Simulation summary

With DFT-PBEsol, we obtain for Al_P^{×} (next to 4 Al) in Al3 As3 In2 P2 [Cm, monoclinic] (simulation box of 30 atoms) (remark: doubtful) a total spin moment per cell of 0.235 μ_B and a largest local magnetic moment (spin contribution) of 0.031 μ_B.

With DFT-r2SCAN, we obtain for Vac_Pd^{×} in Bi1 O8 Pd6 [Fm-3m, cubic] (simulation box of 30 atoms) an average DOS within approximately ±0.4 eV of the Fermi level of 0.211 states/eV per atom.

With DFT-r2SCAN, we obtain for the (10-11) surface of CuAl4 [R-3m] (4.9 Å film) (remark: doubtful) an average DOS within approximately ±0.2 eV of the Fermi level of 0.326 states/eV per atom.

With HSEsol, we obtain for the (110) surface of VSnS4 [Imma] (9.8 Å film) (remark: doubtful: it includes the strain energy of another functional's geometry) a surface formation energy of 0.29 J/m2.